Relaxed structures from a DFT study of Mg on Si's site next to vanadium (V, which isn't a vacancy) on Si's site in SiC (P63mc); 4H polytype

They can include metastable forms, forms that only their symmetry keeps from distorting, and reference structures, such as a clean host or a free molecule. Many lattices were held, and may come from another functional. Learned potentials proposed many of the starting structures, and made any amorphous part.

A supercell with the defect (80 C, 1 Mg, 78 Si and 1 V atoms, net moment 1 μB), relaxed in r2SCAN:
160
Lattice="-6.1558 10.6622 0 7.6948 -2.6655 -10.0772 -12.3116 -5.3311 0" pbc="T T T"
Si -6.156 -5.332 -10.065
Si -0.001 -5.323 -10.064
Si -1.531 -2.667 -10.076
Si 1.542 -2.665 -10.075
Si -6.175 -0.013 -10.072
Si -3.058 -0.01 -10.073
Si 0.006 0 -10.076
Si -7.705 2.669 -10.062
Si -4.616 2.687 -10.075
Si -1.528 2.669 -10.064
Si -3.071 5.339 -10.065
C -6.157 -5.334 -8.168
C -3.064 -5.323 -8.206
C -7.705 -2.663 -8.203
C -4.605 -2.659 -8.204
C -1.534 -2.661 -8.189
C 1.54 -2.662 -8.187
C 4.615 -2.672 -8.203
C -9.238 -0.002 -8.191
C -6.159 -0.002 -8.186
C -3.075 0.003 -8.188
C -0.003 0.003 -8.19
C 3.065 0.007 -8.206
C -10.773 2.658 -8.203
C -7.698 2.666 -8.179
C -4.617 2.671 -8.184
C -1.535 2.667 -8.181
C 1.536 2.667 -8.189
C -6.15 5.338 -8.181
C -3.077 5.334 -8.182
C -0.001 5.332 -8.19
Si -4.587 -6.225 -7.561
Si -3.073 -3.554 -7.564
Si -6.153 -3.532 -7.575
Si 0.003 -3.55 -7.553
Si -7.701 -0.892 -7.56
Si -4.615 -0.888 -7.559
Si -1.538 -0.887 -7.556
Si 1.535 -0.884 -7.554
Si -9.237 1.775 -7.56
Si -6.156 1.779 -7.556
Si -3.078 1.782 -7.557
Si 0 1.777 -7.554
Si 3.074 1.774 -7.563
Si -7.689 4.448 -7.553
Si -4.614 4.447 -7.551
Si -1.539 4.446 -7.554
Si 1.535 4.442 -7.558
Si -3.078 7.109 -7.554
Si -0.003 7.113 -7.565
Si 4.585 -0.898 -7.548
C -7.87 -6.305 -5.732
C -9.245 -3.558 -5.666
C -3.071 -3.555 -5.668
C -6.152 -3.339 -5.736
C -10.779 -0.89 -5.662
C -7.703 -0.878 -5.665
C -4.605 -0.867 -5.664
C -1.551 -0.887 -5.663
C 1.494 -0.885 -5.66
C -12.317 1.781 -5.667
C -9.219 1.754 -5.666
C -6.152 1.772 -5.663
C -3.075 1.782 -5.663
C -0.006 1.777 -5.661
C -10.59 4.357 -5.737
C -7.652 4.443 -5.66
C -4.609 4.432 -5.658
C -1.537 4.443 -5.66
C -6.156 7.108 -5.661
C -3.099 7.076 -5.661
Mg -6.166 -5.364 -5.059
Si 3.055 -0.022 -5.056
Si -10.764 2.667 -5.068
Si -9.205 5.319 -5.05
Si -1.569 8.004 -5.078
Si -7.715 -2.668 -5.033
Si -4.597 -2.652 -5.037
Si -1.537 -2.666 -5.041
Si -9.242 -0.009 -5.036
Si -6.154 -0.004 -5.039
Si -3.073 0.01 -5.037
Si -0.019 0 -5.038
Si -7.687 2.666 -5.042
Si -4.615 2.661 -5.038
Si -1.537 2.669 -5.039
Si 1.533 2.662 -5.04
Si -6.136 5.331 -5.038
Si -3.08 5.318 -5.038
Si -0.002 5.336 -5.042
Si -4.622 7.999 -5.043
C -9.246 -5.329 -3.15
C -12.312 -0.001 -3.15
C -9.231 -0.008 -3.15
C -6.156 -0.008 -3.151
C -13.905 2.649 -3.165
C -10.722 2.646 -3.164
C -7.684 2.663 -3.152
C -1.54 2.664 -3.151
C -9.223 5.333 -3.15
C -6.15 5.331 -3.15
C -7.696 7.996 -3.152
C -4.627 7.997 -3.151
C -10.776 -2.666 -3.149
C -7.697 -2.674 -3.144
C -4.614 -2.672 -3.147
C -3.079 -0.001 -3.149
C -0.009 0.001 -3.148
C -4.615 2.661 -3.15
C -3.08 5.323 -3.148
C -12.313 5.331 -2.923
Si -10.781 -4.443 -2.52
Si -7.726 -4.443 -2.479
Si -12.314 -1.782 -2.518
Si -9.235 -1.783 -2.515
Si -6.154 -1.785 -2.516
Si -3.075 -1.778 -2.518
Si -13.855 0.874 -2.515
Si -10.77 0.871 -2.514
Si -7.691 0.885 -2.519
Si -4.618 0.884 -2.519
Si -1.542 0.889 -2.515
V -12.314 3.548 -2.515
Si -3.077 3.547 -2.516
Si -15.415 3.566 -2.514
Si -9.208 3.565 -2.516
Si -6.148 3.555 -2.521
Si -10.744 6.222 -2.481
Si -7.686 6.221 -2.52
Si -4.616 6.22 -2.52
Si -6.162 8.886 -2.521
C -10.776 -4.442 -0.625
C -12.311 -1.777 -0.625
C -9.23 -1.774 -0.626
C -6.153 -1.78 -0.621
C -13.852 0.883 -0.624
C -10.765 0.886 -0.626
C -7.691 0.889 -0.625
C -4.617 0.887 -0.627
C -1.54 0.891 -0.623
C -3.077 3.55 -0.624
C -15.395 3.556 -0.619
C -12.311 3.554 -0.573
C -9.227 3.557 -0.622
C -6.155 3.556 -0.63
C -13.868 6.232 -0.592
C -10.752 6.232 -0.594
C -7.69 6.221 -0.624
C -4.617 6.221 -0.628
C -9.23 8.886 -0.627
C -6.158 8.884 -0.629
Si -10.768 -2.663 -0.005
Si -12.306 -0.002 -0.005
Si -3.078 -0.001 -0.003
Si -0.004 -0.002 -0.005
Si -4.621 2.666 -0.004
Si -6.155 5.331 -0.001
Si -3.085 5.326 -0.006
Si -7.694 7.997 0
Si -4.624 7.995 0

A supercell with the defect (48 C, 1 Mg, 46 Si and 1 V atoms, net moment 1 μB), relaxed in r2SCAN:
96
Lattice="9.2337 5.3311 0 -9.2337 5.3311 0 0 5.3311 10.0772" pbc="T T T"
Si -4.62 2.671 0.006
Si -1.536 2.67 0.008
Si 1.532 2.667 0.003
Si -9.227 5.334 0.01
Si -3.077 5.327 0.013
Si 3.07 5.335 0.01
Si 1.544 7.998 0.002
C -1.54 2.662 1.883
C 1.532 2.668 1.892
C -6.169 5.339 1.874
C -3.076 5.328 1.909
C 0.01 5.338 1.875
C 3.074 5.33 1.892
C 6.155 5.335 1.892
C -4.633 8.002 1.874
C -1.527 7.999 1.877
C 1.542 7.998 1.891
C 4.617 7.994 1.883
C 0.001 10.659 1.893
Si -0.004 1.775 2.523
Si -4.645 4.441 2.521
Si -1.509 4.433 2.536
Si 1.538 4.445 2.527
Si 4.615 4.447 2.519
Si -6.164 7.107 2.516
Si -3.084 7.129 2.502
Si 0.005 7.104 2.518
Si 3.08 7.108 2.519
Si 6.157 7.115 2.519
Si -1.539 9.775 2.518
Si 1.537 9.774 2.526
C -1.37 4.356 4.348
C -3.085 7.317 4.34
C 4.439 9.691 4.344
C 1.573 4.44 4.42
C -6.16 7.104 4.41
C 0.006 7.098 4.413
C 3.07 7.089 4.412
C 6.16 7.11 4.414
C -4.62 9.793 4.414
C -1.537 9.781 4.413
C 1.508 9.764 4.419
C 0.012 12.407 4.415
Mg -3.064 5.301 5.021
Si 0.017 5.305 5.022
Si 3.084 5.325 5.042
Si -7.694 7.994 5.034
Si -4.633 8.011 5.038
Si -1.52 7.996 5.041
Si 1.537 7.992 5.034
Si 4.608 7.996 5.01
Si 7.72 8.004 5.002
Si -3.077 10.664 5.034
Si 0 10.652 5.044
Si 3.055 10.65 5.029
C 0.01 5.332 6.924
C -4.619 7.99 6.929
C -1.537 7.987 6.93
C 1.532 7.995 6.925
C 4.568 7.978 6.915
C -6.152 10.657 6.93
C -3.078 10.656 6.925
C -0.004 10.656 6.932
C 3.068 10.664 6.927
C -1.49 13.31 6.912
C 1.544 13.326 6.924
C 6.155 10.663 7.152
Si -1.51 6.22 7.593
Si 1.542 6.222 7.557
Si -6.154 8.882 7.562
Si -3.079 8.877 7.559
Si -0.002 8.88 7.563
Si 3.052 8.898 7.56
V 6.157 8.88 7.562
Si -4.617 11.532 7.565
Si -1.54 11.535 7.564
Si 1.534 11.554 7.559
Si 4.589 11.554 7.592
Si 0.021 14.23 7.559
C 1.537 6.225 9.449
C 1.538 11.556 9.45
C -1.522 6.231 9.478
C -6.157 8.89 9.453
C -3.079 8.884 9.455
C -0.001 8.889 9.454
C 3.067 8.89 9.452
C 6.155 8.885 9.502
C -4.618 11.546 9.455
C -1.539 11.547 9.454
C 4.598 11.563 9.478
C 0.006 14.221 9.451
Si 4.593 7.987 10.074
Si -6.164 10.665 10.073
Si 0.006 10.664 10.076
Si 6.156 10.683 10.074
Si -1.517 13.317 10.075

A supercell with the defect (48 C, 1 Mg, 46 Si and 1 V atoms, net moment 1 μB), relaxed in HSE06:
96
Lattice="9.2337 5.3311 0 -9.2337 5.3311 0 0 5.3311 10.0772" pbc="T T T"
Si -1.535 2.671 0.009
Si 1.532 2.667 0.004
Si -9.225 5.334 0.011
Si -3.078 5.327 0.012
Si 3.068 5.335 0.011
Si 1.544 7.998 0.003
Si 4.613 8.002 0.008
C -1.54 2.662 1.884
C 1.532 2.667 1.893
C -6.168 5.338 1.874
C -3.077 5.327 1.908
C 0.011 5.338 1.874
C 3.074 5.329 1.893
C 6.155 5.334 1.891
C -4.633 8.002 1.873
C -1.525 8 1.874
C 1.543 7.998 1.892
C 4.617 7.995 1.883
C 0.002 10.659 1.894
Si -0.004 1.774 2.523
Si -4.646 4.438 2.527
Si -1.508 4.434 2.532
Si 1.539 4.443 2.528
Si 4.616 4.446 2.516
Si -6.163 7.105 2.516
Si -3.08 7.127 2.482
Si 0.007 7.103 2.517
Si 3.081 7.107 2.521
Si 6.156 7.115 2.518
Si -1.538 9.775 2.516
Si 1.538 9.774 2.528
C -1.367 4.36 4.346
C -3.08 7.343 4.33
C 4.447 9.698 4.347
C 1.574 4.436 4.42
C -6.163 7.1 4.41
C 0.009 7.097 4.412
C 3.071 7.083 4.414
C 6.157 7.111 4.414
C -4.617 9.788 4.412
C -1.541 9.779 4.412
C 1.506 9.765 4.42
C 0.008 12.407 4.416
Mg -3.068 5.288 5.029
Si 0.022 5.306 5.022
Si 3.083 5.324 5.041
Si -7.697 7.993 5.033
Si -4.649 8.012 5.044
Si -1.504 8.001 5.048
Si 1.541 7.992 5.033
Si 4.6 8.003 5.002
Si 7.717 8.004 5
Si 3.056 10.643 5.024
Si -3.079 10.666 5.033
Si -0.002 10.651 5.042
C 0.011 5.332 6.925
C -4.619 7.987 6.93
C -1.537 7.985 6.932
C 1.533 7.995 6.925
C 4.575 7.983 6.916
C -6.15 10.657 6.93
C -3.078 10.655 6.925
C -0.006 10.656 6.931
C 3.067 10.664 6.926
C -1.499 13.316 6.914
C 1.542 13.326 6.924
C 6.156 10.657 7.164
Si -1.506 6.219 7.598
Si 1.543 6.222 7.557
Si -6.156 8.882 7.563
Si -3.079 8.877 7.56
Si 0 8.881 7.564
Si 3.052 8.899 7.561
V 6.155 8.884 7.564
Si -4.616 11.533 7.564
Si -1.542 11.535 7.564
Si 1.533 11.553 7.558
Si 4.584 11.552 7.597
Si 0.021 14.23 7.559
C 1.538 6.225 9.45
C 1.538 11.556 9.449
C -1.52 6.232 9.48
C -6.157 8.889 9.453
C -3.079 8.884 9.455
C -0.001 8.889 9.454
C 3.066 8.89 9.452
C 6.155 8.885 9.495
C -4.618 11.546 9.454
C -1.539 11.546 9.453
C 4.596 11.564 9.48
C 0.007 14.222 9.451
Si 4.591 7.986 10.071
Si -6.163 10.664 10.074
Si 0.007 10.664 10.074
Si 6.156 10.684 10.072
Si -1.515 13.317 10.071

A supercell with the defect (48 C, 1 Mg, 46 Si and 1 V atoms, net moment 1 μB), relaxed in PBEsol:
96
Lattice="9.2337 5.3311 0 -9.2337 5.3311 0 0 5.3311 10.0772" pbc="T T T"
Si -4.62 2.672 0.004
Si -1.536 2.67 0.007
Si 1.532 2.668 0.003
Si -9.226 5.334 0.01
Si -3.077 5.327 0.012
Si 3.069 5.334 0.011
Si 1.543 7.998 0.002
C -1.541 2.662 1.883
C 1.531 2.669 1.893
C -6.169 5.34 1.873
C -3.075 5.329 1.906
C 0.009 5.338 1.874
C 3.074 5.33 1.893
C 6.155 5.334 1.89
C -4.633 8.002 1.873
C -1.527 7.998 1.876
C 1.542 7.999 1.891
C 4.618 7.994 1.883
C 0.002 10.66 1.894
Si -0.005 1.776 2.524
Si -4.643 4.442 2.515
Si -1.511 4.434 2.534
Si 1.536 4.446 2.529
Si 4.616 4.446 2.519
Si -6.163 7.109 2.516
Si -3.085 7.129 2.51
Si 0.004 7.105 2.519
Si 3.08 7.109 2.519
Si 6.157 7.113 2.519
Si -1.54 9.774 2.519
Si 1.537 9.775 2.526
C -1.371 4.354 4.348
C -3.085 7.303 4.345
C 4.434 9.685 4.341
C 1.574 4.443 4.42
C -6.16 7.107 4.409
C 0.006 7.1 4.412
C 3.071 7.092 4.412
C 6.162 7.107 4.414
C -4.62 9.794 4.413
C -1.534 9.781 4.413
C 1.51 9.765 4.418
C 0.013 12.408 4.416
Mg -3.064 5.303 5.029
Si 0.017 5.309 5.023
Si 3.087 5.325 5.044
Si -7.694 7.996 5.034
Si -4.625 8.011 5.034
Si -1.526 7.995 5.037
Si 1.539 7.993 5.035
Si 4.614 7.991 5.015
Si 7.72 8.001 5.005
Si -3.075 10.66 5.034
Si 0 10.652 5.045
Si 3.054 10.655 5.032
C 0.011 5.334 6.923
C -4.619 7.991 6.927
C -1.537 7.988 6.928
C 1.533 7.997 6.925
C 4.572 7.979 6.919
C -6.151 10.658 6.931
C -3.077 10.654 6.924
C -0.004 10.657 6.932
C 3.068 10.666 6.927
C -1.494 13.312 6.914
C 1.543 13.328 6.924
C 6.154 10.654 7.166
Si -1.507 6.222 7.592
Si 1.543 6.223 7.556
Si -6.154 8.882 7.561
Si -3.079 8.876 7.558
Si -0.003 8.88 7.562
Si 3.053 8.9 7.561
V 6.157 8.873 7.563
Si -4.614 11.532 7.565
Si -1.542 11.536 7.564
Si 1.532 11.555 7.559
Si 4.586 11.557 7.592
Si 0.019 14.232 7.559
C 1.537 6.226 9.449
C 1.538 11.556 9.449
C -1.521 6.231 9.477
C -6.157 8.89 9.452
C -3.078 8.884 9.453
C -0.001 8.889 9.453
C 3.067 8.89 9.452
C 6.155 8.883 9.495
C -4.618 11.545 9.454
C -1.539 11.545 9.453
C 4.597 11.563 9.478
C 0.006 14.221 9.451
Si 4.594 7.986 10.071
Si -6.164 10.666 10.071
Si 0.006 10.664 10.074
Si 6.156 10.681 10.069
Si -1.518 13.316 10.073

A supercell with the defect (48 C, 1 Mg, 46 Si and 1 V atoms, net moment 1 μB), relaxed in RPBE:
96
Lattice="9.2337 5.3311 0 -9.2337 5.3311 0 0 5.3311 10.0772" pbc="T T T"
Si -4.62 2.672 0.004
Si -1.536 2.671 0.007
Si 1.532 2.668 0.003
Si -9.226 5.334 0.01
Si -3.077 5.327 0.013
Si 3.069 5.334 0.01
Si 1.543 7.998 0.002
C -1.541 2.662 1.883
C 1.531 2.669 1.893
C -6.169 5.34 1.873
C -3.075 5.329 1.908
C 0.009 5.338 1.875
C 3.074 5.33 1.893
C 6.155 5.335 1.891
C -4.633 8.002 1.874
C -1.527 7.998 1.878
C 1.542 7.999 1.891
C 4.618 7.994 1.883
C 0.002 10.659 1.894
Si -0.004 1.775 2.524
Si -4.643 4.442 2.515
Si -1.511 4.433 2.535
Si 1.537 4.446 2.528
Si 4.616 4.446 2.52
Si -6.163 7.109 2.516
Si -3.085 7.129 2.509
Si 0.004 7.104 2.519
Si 3.08 7.109 2.519
Si 6.158 7.113 2.519
Si -1.54 9.774 2.519
Si 1.538 9.774 2.526
C -1.373 4.355 4.349
C -3.086 7.304 4.344
C 4.435 9.686 4.342
C 1.573 4.443 4.42
C -6.159 7.106 4.409
C 0.005 7.099 4.412
C 3.07 7.091 4.411
C 6.162 7.108 4.415
C -4.62 9.794 4.414
C -1.534 9.781 4.413
C 1.51 9.764 4.418
C 0.014 12.407 4.415
Mg -3.064 5.306 5.027
Si 0.016 5.308 5.023
Si 3.086 5.325 5.043
Si -7.693 7.995 5.034
Si -4.627 8.011 5.034
Si -1.526 7.995 5.038
Si 1.538 7.992 5.035
Si 4.612 7.99 5.014
Si 7.722 8.001 5.003
Si -3.075 10.661 5.034
Si 0 10.652 5.044
Si 3.054 10.655 5.032
C 0.01 5.333 6.923
C -4.619 7.992 6.927
C -1.537 7.988 6.928
C 1.531 7.996 6.925
C 4.565 7.975 6.915
C -6.152 10.657 6.931
C -3.077 10.655 6.925
C -0.003 10.656 6.932
C 3.069 10.666 6.927
C -1.487 13.308 6.911
C 1.545 13.327 6.924
C 6.154 10.663 7.161
Si -1.507 6.223 7.592
Si 1.542 6.223 7.557
Si -6.154 8.882 7.561
Si -3.079 8.876 7.558
Si -0.003 8.88 7.562
Si 3.051 8.899 7.561
V 6.157 8.875 7.561
Si -4.616 11.531 7.565
Si -1.54 11.534 7.564
Si 1.533 11.555 7.559
Si 4.586 11.559 7.592
Si 0.021 14.23 7.559
C 1.537 6.226 9.449
C 1.538 11.556 9.449
C -1.521 6.232 9.477
C -6.157 8.89 9.452
C -3.078 8.885 9.454
C -0.001 8.889 9.453
C 3.067 8.89 9.451
C 6.155 8.884 9.503
C -4.618 11.546 9.454
C -1.539 11.546 9.453
C 4.597 11.564 9.478
C 0.006 14.221 9.451
Si 4.593 7.986 10.073
Si -6.164 10.666 10.071
Si 0.006 10.664 10.074
Si 6.156 10.682 10.071
Si -1.517 13.316 10.074
